DFT results

## Si(100)-(2×1), with one H on each dimer atom, etch step (*Si)2SiCl2 + Cl2(g) → (*Si)SiCl3 + *SiCl (Cl2 breaking the Si-Si back bond; once the site has reacted with 1 HCl), 1.18 nm² cell
r2SCAN+rVV10 results
ZPE correction to E_ads before reaction: 0.02 eV
zero-point correction to ΔEr, infinitely separated reactants to product: 0.04 eV